Computed values

crystal; space group; system; functional; remark; result
Mg2Zn4S5Te; P3; In(Mg) defect (4-fold site), on 1 of 6 sublattice sites; TASK; -; "total magnetic moment per cell 1 Bohr magnetons; maximum local spin moment 0.248 Bohr magnetons"
Pb3Zn3V2TeO14; P321; Sb(Pb) defect, on 1 of 6 sublattice sites; r²SCAN; -; "total magnetic moment per cell 1 Bohr magnetons; maximum local spin moment 0.148 Bohr magnetons"
CdZn2Te3; Cc; Tl substituting for Cd, 1 in 6; GGA-PBEsol; doubtful; "total magnetic moment per cell 0.207 Bohr magnetons; maximum local spin moment 0.035 Bohr magnetons"
Mg2Zn3Se3Te2; Cm; neutral V(Zn) defect (site 3 of 3), calculated in a cell of 30 atoms; GGA-PBEsol; doubtful; "total magnetic moment per cell 0.398 Bohr magnetons; maximum local spin moment 0.073 Bohr magnetons"
KAgF4; I4/mcm; neutral V(Ag) defect, calculated in a cell of 24 atoms; r²SCAN; -; "total magnetic moment per cell 3 Bohr magnetons; maximum local spin moment 0.593 Bohr magnetons"
Cu2ZnSnS4; Pmn21; Cl substituting for S (site 3 of 3), 1 in 16; EV93; -; "total magnetic moment per cell 1.001 Bohr magnetons; maximum local spin moment 0.225 Bohr magnetons"
YMn2Al5; I4/mmm; neutral Y(Al) defect (12-fold site), calculated in a cell of 32 atoms; HSE12s; doubtful; total magnetic moment per cell 29.94 Bohr magnetons
RbYIn2Cl6; R3; neutral In vacancy (site 1 of 2), 30-atom cell; GGA-PBEsol; -; "total magnetic moment per cell 1 Bohr magnetons; maximum local spin moment 0.188 Bohr magnetons"
ZrSnS3Se; P3m1; La(Zr) defect (site 2 of 2), on 1 of 6 sublattice sites; RS-DDH; doubtful; "total magnetic moment per cell 1 Bohr magnetons; maximum local spin moment 0.207 Bohr magnetons"
wurtzite ZnSe; P63mc; Si(Se) defect, on 1 of 18 sublattice sites; PBEsol+SOC; doubtful; "total magnetic moment per cell 0.257 Bohr magnetons; maximum local spin moment 0.045 Bohr magnetons"
FePO4; P-1; neutral Li(i) defect, calculated in a cell of 36 atoms; HLE16; doubtful; "total magnetic moment per cell 0.139 Bohr magnetons; maximum local spin moment 4.016 Bohr magnetons"
K2SrBe2F8; R-3m; Ga(Be) defect, on 1 of 8 sublattice sites; r2SCAN-L; -; total magnetic moment per cell 1 Bohr magnetons